| Formula | Space group | System | Method | Remark | Result |
|---|---|---|---|---|---|
| Al4SiC4 | P63mc | at 1.5 GPa | DFT-PBEsol | - | hole mass (harmonic mean over directions) 1.076 m_e |
| delafossite ScCuO2 | R-3m | - | HSE03 | doubtful | hole mass (harmonic mean over directions) 3.546 m_e |
| Cd3Zn2Te4Se | Cm | at 1.5 GPa | DFT-r2SCAN | - | hole mass (harmonic mean over directions) 0.233 m_e |
| InAlPAs | P3m1 | - | AM05 | - | hole mass (harmonic mean over directions) 0.183 m_e |
| Al5GaP5As | Pmm2 | - | GLLB-SC | - | hole mass (harmonic mean over directions) 0.360 m_e |
| Cd2STe | I-42d | - | DFT-r2SCAN | - | hole mass (harmonic mean over directions) 0.284 m_e |
| tricalcium diarsenide (Ca3As2) | P63/mmc | - | GLLB-SC | - | hole mass (harmonic mean over directions) 1.735 m_e |
| C18H10Cl2 | P-1 | at 6 GPa | rev-vdW-DF2 | - | hole mass (harmonic mean over directions) 1.718 m_e |
| Li4HF3 | Pm-3m | -1.5% uniaxial strain along [111] | DFT-HSE06 | doubtful: the differences between the cells may be largely numerical noise or rounding | hole mass (harmonic mean over directions) 2.060 m_e |
| VNO2Cl6 | Cmmm | - | LDA+U | doubtful | hole mass (harmonic mean over directions) 1.158 m_e |
| rock-salt aluminium nitride | - | +1.5% uniaxial strain along [001] | WC | - | hole mass (harmonic mean over directions) 0.614 m_e |
| CTe2 | Pa-3 | - | DFT (LDA) | - | hole mass (harmonic mean over directions) 0.445 m_e |
| InGa7Se7S | P3m1 | +2% biaxial strain in the (0001) plane | r2SCAN+D3(BJ) | - | hole mass (harmonic mean over directions) 0.282 m_e; energy relative to the unstrained cell 6.976 meV/atom; mean in-plane stress, positive in tension 2.252 GPa |
| AgAuZnSiS4 | I-4 | +2% biaxial strain in the (001) plane, other dimensions held | DFT-HSE06 | doubtful | hole mass (harmonic mean over directions) 1.040 m_e |
| PdSeBr | C2/m | on the lattice of PdSBr | vdW-DF-cx | doubtful | hole mass (harmonic mean over directions) 1.536 m_e |
| CaPAsO6 | P312 | - | DFT-r2SCAN | doubtful | hole mass (harmonic mean over directions) 6.104 m_e |
| HfGeSi4N8 | Pm | - | DFT-PBEsol | - | hole mass (harmonic mean over directions) 1.267 m_e |
| indium trichloride (InCl3) | - | ultrathin sheet, on the lattice of InBr3 | DFT-PBEsol | doubtful | hole mass (harmonic mean over directions) 5.707 m_e |
| Ga3BP4 | I-42m | at 12 GPa | MVS | - | hole mass (harmonic mean over directions) 0.276 m_e |
| Cs2CdClI3 | Immm | - | BEEF-vdW | doubtful | hole mass (harmonic mean over directions) 2.738 m_e |
| Sr4N2FI | R-3m | - | AM05 | doubtful | hole mass (harmonic mean over directions) 2.786 m_e |
| SnPbMg2Se2Te2 | P3m1 | -2% biaxial strain in the (0001) plane | DFT-r2SCAN | - | hole mass (harmonic mean over directions) 0.508 m_e; median energy of the optical transitions 4.097 eV; energy relative to the unstrained cell 6.159 meV/atom; mean in-plane stress, positive in tension -1.561 GPa |
| ZnAl4As4S | R3m | - | DFT-PBEsol | - | hole mass (harmonic mean over directions) 0.291 m_e |
| dimagnesium titanate (Mg2TiO4) | Imma | -0.8% biaxial strain in the (010) plane | DFT-PBEsol | doubtful | hole mass (harmonic mean over directions) 2.105 m_e |